First-principles data

Calculations on Ca$_{2}$HfVO$_{6}$ (space group C2/m) with HSE06 hybrid DFT yield a calculated bandgap of 2.6 eV.
Calculations on T-YTaO4 (space group I41/a) with r2SCAN+SOC yield a valence-band spin-splitting energy of 0.00 meV, a spin-splitting parameter α of the valence band of 0.00 eV Å, a spin splitting of the conduction band of 0.00 meV and a conduction-band spin-splitting coefficient α of 0.00 eV Å.
Calculations on DyOsB4 (space group Pbam) with r2SCAN meta-GGA yield a density of states at the Fermi level with spin-orbit coupling of 0.14 per eV per atom.
With r2SCAN shifted to the HSE06 gap, we obtain for Li$_{2}$Ca$_{2}$Si$_{5}$O$_{13}$ (space group P-1) a direct absorption onset at α = 1 μm⁻¹ of 7.40 eV, a calculated absorption onset relative to the band gap of 0.69 eV, a direct absorption onset at α = 10 μm⁻¹ of 8.48 eV, a direct contribution to the absorption coefficient at 589 nm of 0.00 per μm and an ideal PCE at 0.5 μm absorber thickness (direct transitions only) of 0.0 %.